First-principles data

SrIrIn$_{6}$ (space group P4/mmm) by DFT-r2SCAN → electrons per atom (filled shells, Ir 5d) 8.2, band centre from the Fermi level (filled shells, Ir 5d) -2.30 eV, electrons per atom (filled shells, In 5s) 1.1, band centre from the Fermi level (filled shells, In 5s) -5.81 eV, electrons per atom (filled shells, In 5p) 2.1, band centre from the Fermi level (filled shells, In 5p) -3.11 eV
Mg3Ga2Sn2 (space group C2/m) by DFT-r2SCAN → electrons per atom (filled shells, Ga 4s) 1.4, band centre from the Fermi level (filled shells, Ga 4s) -6.05 eV, electrons per atom (filled shells, Ga 4p) 2.5, band centre from the Fermi level (filled shells, Ga 4p) -3.17 eV, electrons per atom (filled shells, Sn 5s) 1.5, band centre from the Fermi level (filled shells, Sn 5s) -7.40 eV
C$_{6}$H$_{24}$N$_{4}$O$_{8}$ (space group P-1) by r2SCAN+rVV10 → electrons per atom (filled shells, C 2p) 2.5, band centre from the valence band top (filled shells, C 2p) -5.76 eV, electrons per atom (filled shells, H 1s) 0.5, band centre from the valence band top (filled shells, H 1s) -6.25 eV, electrons per atom (filled shells, O 2p) 4.8, band centre from the valence band top (filled shells, O 2p) -4.23 eV
Ni3Cr10O18 (space group P-3) by r2SCAN+U → electrons per atom (filled shells, Ni 3d) 8.2, band centre from the valence band top (filled shells, Ni 3d) -3.20 eV, electrons per atom (filled shells, Cr 3d) 4.1, band centre from the valence band top (filled shells, Cr 3d) -2.38 eV, electrons per atom (filled shells, O 2p) 5.0, band centre from the valence band top (filled shells, O 2p) -3.74 eV
ZrTa$_{3}$V$_{8}$ (space group P3m1) by DFT-r2SCAN → electrons per atom (filled shells, Zr 4d) 3.2, band centre from the Fermi level (filled shells, Zr 4d) -1.30 eV, electrons per atom (filled shells, Ta 5d) 4.0, band centre from the Fermi level (filled shells, Ta 5d) -1.46 eV, electrons per atom (filled shells, V 3d) 4.0, band centre from the Fermi level (filled shells, V 3d) -1.20 eV
LaCu$_{4}$Zn$_{2}$ (space group I4/mmm) by DFT-r2SCAN → electrons per atom (filled shells, La 5d) 3.0, band centre from the Fermi level (filled shells, La 5d) -2.70 eV, electrons per atom (filled shells, La 4f) 0.2, band centre from the Fermi level (filled shells, La 4f) -2.13 eV, electrons per atom (filled shells, Cu 3d) 9.7, band centre from the Fermi level (filled shells, Cu 3d) -3.19 eV
Ti$_{3}$Rh$_{2}$Zn (space group P-3m1) by DFT-r2SCAN → electrons per atom (filled shells, Ti 3d) 2.9, band centre from the Fermi level (filled shells, Ti 3d) -2.13 eV, electrons per atom (filled shells, Rh 4d) 8.3, band centre from the Fermi level (filled shells, Rh 4d) -3.35 eV, electrons per atom (filled shells, Zn 3d) 9.9, band centre from the Fermi level (filled shells, Zn 3d) -7.52 eV
Sc6As3Se2S (space group C2/m) by DFT-r2SCAN → electrons per atom (filled shells, Se 4p) 4.8, band centre from the Fermi level (filled shells, Se 4p) -4.95 eV, electrons per atom (filled shells, S 3p) 4.8, band centre from the Fermi level (filled shells, S 3p) -5.29 eV
Cs$_{3}$NaPt$_{2}$(CN)$_{8}$·3H$_{2}$O (space group C2/c) by r2SCAN+rVV10 → electrons per atom (filled shells, Cs 5p) 6.0, band centre from the valence band top (filled shells, Cs 5p) -6.81 eV, electrons per atom (filled shells, Pt 5d) 8.6, band centre from the valence band top (filled shells, Pt 5d) -2.96 eV, electrons per atom (filled shells, C 2p) 2.6, band centre from the valence band top (filled shells, C 2p) -3.96 eV
Au$_{5}$Bi$_{4}$ (space group I4/mmm) by DFT-r2SCAN → electrons per atom (filled shells, Au 5d) 9.7, band centre from the Fermi level (filled shells, Au 5d) -4.50 eV, electrons per atom (filled shells, Bi 6s) 1.9, band centre from the Fermi level (filled shells, Bi 6s) -11.04 eV, electrons per atom (filled shells, Bi 6p) 3.2, band centre from the Fermi level (filled shells, Bi 6p) -3.43 eV
C$_{24}$H$_{32}$CuN$_{4}$O$_{6}$ (space group P-1) by r2SCAN+rVV10 → electrons per atom (filled shells, C 2p) 2.8, band centre from the valence band top (filled shells, C 2p) -5.04 eV, electrons per atom (filled shells, O 2p) 4.8, band centre from the valence band top (filled shells, O 2p) -3.98 eV
TmNiGa$_{4}$ (space group Cmcm) by DFT-r2SCAN → electrons per atom (filled shells, Tm 5d) 2.3, band centre from the Fermi level (filled shells, Tm 5d) -3.08 eV, electrons per atom (filled shells, Ni 3d) 8.9, band centre from the Fermi level (filled shells, Ni 3d) -2.47 eV, electrons per atom (filled shells, Ga 4s) 1.1, band centre from the Fermi level (filled shells, Ga 4s) -6.75 eV
Sc$_{3}$Ru$_{3}$SiAs$_{2}$ (space group P-62m) by DFT-r2SCAN → electrons per atom (filled shells, Sc 3d) 1.9, band centre from the Fermi level (filled shells, Sc 3d) -2.74 eV, electrons per atom (filled shells, Ru 4d) 7.5, band centre from the Fermi level (filled shells, Ru 4d) -2.55 eV, electrons per atom (filled shells, Si 3p) 2.8, band centre from the Fermi level (filled shells, Si 3p) -4.16 eV
Ca$_{3}$Ag$_{3}$Sn (space group C2/m) by DFT-r2SCAN → electrons per atom (filled shells, Ag 4d) 9.9, band centre from the Fermi level (filled shells, Ag 4d) -4.99 eV, electrons per atom (filled shells, Sn 5s) 1.7, band centre from the Fermi level (filled shells, Sn 5s) -7.24 eV, electrons per atom (filled shells, Sn 5p) 3.8, band centre from the Fermi level (filled shells, Sn 5p) -2.05 eV
Ta$_{4}$GeC$_{2}$N (space group P-6m2) by DFT-r2SCAN → electrons per atom (filled shells, Ta 5d) 3.5, band centre from the Fermi level (filled shells, Ta 5d) -4.09 eV, electrons per atom (filled shells, Ge 4s) 1.4, band centre from the Fermi level (filled shells, Ge 4s) -9.45 eV, electrons per atom (filled shells, Ge 4p) 2.8, band centre from the Fermi level (filled shells, Ge 4p) -3.75 eV
GdRhI (space group P-3m1) by r2SCAN+rVV10 → electrons per atom (filled shells, I 5p) 5.3, band centre from the Fermi level (filled shells, I 5p) -3.53 eV